Calculated properties

Sr2AsH (space group R-3m); r2SCAN; calculated least direct gap: 1.66 eV